Computed values

r²SCAN gives Sc2NiPt2 in Immm, No. 71 a field gradient Vzz (Pt) of 40.7 ×10²¹ V/m² and a field gradient's asymmetry (Pt) of 0.41.
r2SCAN with spin–orbit coupling predicts that Sr4Bi2S in Cmce (remark: The undoped crystal's own electrons and holes change the coefficient by 10 μV/K or more up to 10¹⁸ per cm³ at 900 K, and the second set's often at heavier doping and lower temperature too. Those values hang on the gap, and on giving electrons and holes the same relaxation time. r2SCAN usually makes a gap too narrow. HSE06 gives these bands a gap of 0.62 eV) has a undoped carriers of each sign (300 K) of 9.6e+12 per cm³.
r²SCAN predicts that La3CoGa2 in C2/c, No. 15 has a volume of 25.8 Å³ per atom.
r²SCAN gives Cr5CoRh6 in Immm, No. 71 an energy above hull of 20 meV/atom.
r2SCAN+rVV10 predicts that C18H20Au2N8 in P-1, No. 2 has a field gradient Vzz (Au) of -91.3 ×10²¹ V/m², a field gradient's asymmetry (Au) of 0.07, a quadrupole coupling size (Au) of 1207 MHz and a highest NQR line (Au) of 604 MHz.
r2SCAN+rVV10 with HSE06 band edges predicts that the point defect Mn_Cu in Cu2HgSiTe2Se2 in C2, No. 5 (in the growth environment that most promotes this defect) (remark: further charges may be stable) has a formation energy with Fermi level in mid gap of 0.65 eV.
r²SCAN gives Cr2NiRh5 in I4/mmm a universal anisotropy index of 0.65.
r²SCAN predicts that holmium gallium garnet (Ho3Ga5O12) (at T = 600 K) has a frequency below which heat is carried in 100 nm grains (50%) of 49 cm-1 and a frequency below which heat is carried in 100 nm grains (90%) of 162 cm-1.